Simulation summary

ωB97M-V//r2SCAN+rVV10 predicts that the reaction Zr* + 4 F* + 3 HNMe2(g) → Zr vacancy + ZrF(NMe2)3(g) + 3 HF(g) at a top Zr atom (originally bonded to 6 F; already out on the surface, 6.4 Å from its lattice site) on F-covered monoclinic ZrO2(-111), 18.0 F atoms/nm² (surface: rebuilt, cell area: 1.33 nm²) (remark: r2SCAN+rVV10 missed its lab check on which materials etch; the last uptake includes an O atom's return to its site; the surface has many rebuilt forms, and lower ones may exist; the surface is metastable, as it has a lower form) has an overall reaction energy per removed atom of 6.11 eV.
rev-vdW-DF2//r2SCAN+rVV10 gives the reaction Zr* + 4 F* + pyridine(g) → Zr vacancy + ZrF4(py)(g) (py = pyridine) at a top Zr atom (originally bonded to 6 F) on amorphous ZrF4 model (surface area of 1.39 nm² per cell) (remark: not checked against measurements; one site of one small amorphous model) an overall reaction energy per removed atom of 1.39 eV.
ωB97M-V//r2SCAN+rVV10 gives the reaction Zr* + 4 F* + 3 SiH4(g) → ZrH3F(g) + 3 SiH3F(g) at the added Zr atom (originally bonded to 6 F) on β-ZrF4(100) bearing one additional ZrF4 unit (surface area of 1.54 nm² per cell) (remark: r2SCAN+rVV10 missed its lab check on which materials etch) an overall reaction energy per removed atom of 5.45 eV.
ωB97M-V//r2SCAN+rVV10 gives the reaction Mg* + 2 F* + N2H4(g) → Mg vacancy + MgF2(N2H4)(g) at a top Mg atom (originally bonded to 5 F) on MgF2(110) (1.58 nm² cell) (remark: not checked against measurements) an overall reaction energy per removed atom of 4.62 eV.
r2SCAN+rVV10 gives the etch reaction 1/2 Y2O3(s) + 3 CH3SH(g) → Y(SCH3)3(g) + 1.5 H2O(g) of Y2O3 (bulk) (Ia-3) an overall reaction energy per removed atom of 3.83 eV.
HSE06-D3(BJ)//r2SCAN+rVV10 gives the reaction Al* + 3 F* + CF3COOH(g) → Al vacancy + AlF2(CF3COO)(g) + HF(g) at a top Al atom (originally bonded to 6 F) on α-AlF3(01-12) at its sixfold site (1.92 nm² cell) (remark: r2SCAN+rVV10 missed its lab check on which materials etch) an overall reaction energy per removed atom of 5.07 eV.
rev-vdW-DF2//r2SCAN+rVV10 predicts that the reaction Ni* + 2 F* + 2 SiI4(g) → Ni vacancy + NiI2(g) + 2 SiFI3(g) at a top Ni atom (originally bonded to 5 F) on NiF2(110) (1.20 nm² cell) (remark: r2SCAN+rVV10 missed its lab check on which materials etch; its electronic state is in doubt) has an overall reaction energy per removed atom of 1.40 eV.
rev-vdW-DF2//r2SCAN+rVV10 gives the reaction Ga* + 3 F* + 3 Zn(C2H5)2(g) → Ga vacancy + Ga(C2H5)3(g) + 3 ZnF(C2H5)(g) at a top Ga atom (originally bonded to 5 F) on GaF3(01-12) at its fivefold site (2.01 nm² cell) (remark: r2SCAN+rVV10 missed its lab check on which materials etch) an overall reaction energy per removed atom of 2.92 eV.
ωB97M-V//r2SCAN+rVV10 gives the reaction Sn* + 4 F* + CH3SH(g) → Sn vacancy + SnF3(SCH3)(g) + HF(g) at a top Sn atom (originally bonded to 6 F) on (001) SnF4 (surface area of 1.65 nm² per cell) (remark: r2SCAN+rVV10 missed its lab check on which materials etch) an overall reaction energy per removed atom of 3.94 eV.
ωB97M-V//r2SCAN+rVV10 gives the reaction Sn* + 4 F* + 4 H2(g) → Sn vacancy + SnH4(g) + 4 HF(g) at a top Sn atom (originally bonded to 5 O and 1 F) on fluorinated rutile SnO2(110), with 9.3 F per nm² (1.29 nm² cell) (remark: r2SCAN+rVV10 missed its lab check on which materials etch; sensitive to the slab's thickness; the last uptake includes an O atom's return to its site) an overall reaction energy per removed atom of 7.08 eV.
r2SCAN+rVV10 predicts that the reaction Zn* + 2 F* + 2 HCl(g) → Zn vacancy + ZnCl2(g) + 2 HF(g) at a top Zn atom (originally bonded to 5 F) on (101) ZnF2 (surface area of 1.32 nm² per cell) (remark: this method missed its lab check on which materials etch) has an overall reaction energy per removed atom of 2.41 eV.